Calculated properties

InSbS3 [Cmc21], +1.2% uniaxial strain along [010] by HSE06+D3(BJ) → calculated band gap 1.07 eV
Ga5PAs3Sb [R3m], +2.25% uniaxial strain along [11-20] by HISS → calculated smallest direct gap 0.772 eV, energy relative to the unstrained cell 4.855 meV/atom, uniaxial stress, positive in tension 2.930 GPa
Hf4PtPd [P4/mmm] by r2SCAN (remark: without LO-TO splitting) → top optical phonon 176 cm⁻¹
Ge7S5SeTe [R3m, No. 160] by r2SCAN (remark: doubtful: it relaxed to a cell whose proportions differ from the given one's by over 8%) → elastic constant C13 23.96 GPa, elastic constant C33 20.60 GPa, elastic constant C44 30.25 GPa, Poisson's ratio (Hill average) 0.231, longitudinal speed of sound in a polycrystal 3.555 km/s, transverse speed of sound in a polycrystal 2.103 km/s
ordered Cs0.25Rb0.75Sr0.5Ca0.5As [Fmm2, No. 42], at 0.5 gigapascals by PBEsol → volume 35.8 Å³ per atom
Ge2Sn3S4Se6 [P3m1] by PBEsol0 → calculated smallest direct gap 1.540 eV
CaN2Cl2 [C2/m], +2.4% biaxial strain in the (001) plane by MACE-MPA-0+D3(BJ) (machine-learned potential) → lowest optical phonon at the zone centre (negative if imaginary) 59.07 cm⁻¹
ordered Sn0.5Si1.5GeN4 [Pm, No. 6] by r2SCAN → mean electron mass 0.36 electron masses
In3AlNP3 [Cm, No. 8], [001]–[010] shear strain: +3.6% by GFN1-xTB (tight binding) → energy relative to the unstrained cell 2.283 meV/atom, shear stress 0.922 GPa
MgZrPtAg [F-43m, No. 216] by HSE06 (remark: doubtful: it includes the strain energy of another functional's geometry) → energy of formation -0.63 eV per atom
Pd2In3 [P-3m1, No. 164], (0001) biaxial strain, ε = -0.8% by HSE03 (remark: doubtful: the k-mesh, or the interpolation on it, may be too coarse) → energy relative to the unstrained cell 1.373 meV/atom, mean in-plane stress, positive in tension -1.285 GPa
Ba2ZrPbO6 [Fm-3m], -1% uniaxial strain along [111] by PET-MAD-S 1.6 (machine-learned potential) → energy relative to the unstrained cell 0.966 meV/atom, uniaxial stress, positive in tension -2.012 GPa